First-principles data

t-phase ZrO$_{2}$ (space group P42/nmc) with 12.5 cation% Ti, stress-free, one quasi-random Zr28Ti4O64 cell by r²SCAN+rVV10 (remark: not checked against measurements) => mean optical permittivity 5.22
tetragonal (P42/nmc) HfO2 with Y on 12.5% of the cation sites, Ti on 6.25% of the cation sites and compensating vacancies on 3.12% of the O sites, stress-free, one quasi-random Hf26Y4Ti2O62 cell by r²SCAN+rVV10 (remark: not checked against measurements; the tetragonal cell is distorted, and is tetragonal only on average) => mean optical permittivity 4.73